{"compound": "MgO(100) (clean surface)", "system": "N atom (bonded to 3 Si, and to Mg of the surface) of intact adsorbed trisilylamine, adsorbed at an areal density of 0.71/nm²", "method": "r2SCAN+rVV10", "remark": "at best metastable, as a reacted form is lower", "shortest bond length N-Si [Å]": 1.76, "longest bond length N-Si [Å]": 1.82, "bond length N-Mg (to the surface) [Å]": 2.43, "height above the adsorbate-free surface's top heavy atom [Å]": 2.4}